compound; symmetry; system; functional; remark; result
cubic yttria; -; point defect F_{O}, spin-1/2 center with charge 0 and roughly C1 symmetry; PBEsol on HSE06 geometries; this charge is never the stable one; "integrated spin density summed over all F sites 0.01 electrons; integrated spin density summed over all O sites 0.38 electrons; integrated spin density summed over all Y sites 0.61 electrons"
ordered Hf₀.₅Zr₀.₅O₂; Pc, #7; Hᵢ-F_{O} pair, ferroelectric orthorhombic phase with alternating (001) planes of Hf and Zr, q = -1, S = 1/2, at the O site neighboring 1 Hf and 2 Zr at 2.11 Å on average, near-C1 symmetry; DD-PBE0 on HSE06 geometries; this charge is never the stable one; "integrated spin density summed over all F sites 0.04 electrons; integrated spin density summed over all H sites 0.07 electrons; integrated spin density summed over all Hf sites 0.04 electrons; integrated spin density summed over all O sites 0.22 electrons; integrated spin density summed over all Zr sites 0.63 electrons"
GaN (gallium(III) nitride); -; Fᵢ-O_{N} pair, spin-1/2 center with charge +1 and roughly C1 symmetry; DD-PBE0 on HSE06 geometries; this charge is never the stable one; "integrated spin density summed over all F sites 0.06 electrons; integrated spin density summed over all Ga sites -0.01 electrons; integrated spin density summed over all N sites 0.94 electrons; integrated spin density summed over all O sites 0.00 electrons"
bixbyite indium(III) oxide; -; Hᵢ-Fᵢ pair, spin-1/2 center with charge +1 and roughly C1 symmetry; DD-PBE0 on HSE06 geometries; the defect's images may have set the spin's place; "integrated spin density summed over all F sites 0.02 electrons; integrated spin density summed over all H sites 0.00 electrons; integrated spin density summed over all In sites -0.03 electrons; integrated spin density summed over all O sites 1.01 electrons"
rutile germania; -; V_{Ge}-F_{O} pair, q = -2, S = 1/2, approximate Cs symmetry; DD-PBE0 on HSE06 geometries; -; "integrated spin density summed over all F sites 0.00 electrons; integrated spin density summed over all Ge sites -0.02 electrons; integrated spin density summed over all O sites 1.02 electrons"
α-quartz silicon dioxide; -; V_{Si}-F_{O} pair, spin-1/2 center with charge 0 and roughly C1 symmetry; r2SCAN on HSE06 geometries; -; "integrated spin density summed over all F sites 0.00 electrons; integrated spin density summed over all O sites 1.01 electrons; integrated spin density summed over all Si sites -0.01 electrons"
ZnO (zinc(II) oxide); -; N_{O}-F_{O} pair, q = +1, S = 1/2, approximate Cs symmetry; PBEsol on HSE06 geometries; -; "integrated spin density summed over all F sites 0.00 electrons; integrated spin density summed over all N sites 0.45 electrons; integrated spin density summed over all O sites 0.35 electrons; integrated spin density summed over all Zn sites 0.21 electrons"
monoclinic hafnia; P2₁/c, #14; Hᵢ-Fᵢ pair, spin-1/2 center with charge +1 and roughly C1 symmetry; r2SCAN on HSE06 geometries; -; "integrated spin density summed over all F sites 0.08 electrons; integrated spin density summed over all H sites 0.00 electrons; integrated spin density summed over all Hf sites -0.02 electrons; integrated spin density summed over all O sites 0.94 electrons"
InGaZnO₄ (IGZO); P2/m, #10; Fᵢ-Sn_{Ga} pair, Ga/Zn order: rows, defect charge: +1, electron spin S: 1/2, approx. point group: Cs; DD-PBE0 on HSE06 geometries; -; "integrated spin density summed over all F sites 0.02 electrons; integrated spin density summed over all Ga sites -0.02 electrons; integrated spin density summed over all In sites 0.00 electrons; integrated spin density summed over all O sites 0.99 electrons; integrated spin density summed over all Sn sites 0.00 electrons; integrated spin density summed over all Zn sites 0.01 electrons"